Simulation summary

Calculations on the V_Nb–O complex in Nb2N in P-31m, #162 (O with 5 Nb and 2 N neighbors) with r2SCAN yield a shortest O-Nb distance of 2.17 Å, a shortest O-N distance of 2.60 Å and a distance of O from the nearest ideal Nb site (a vacated one) of 2.15 Å.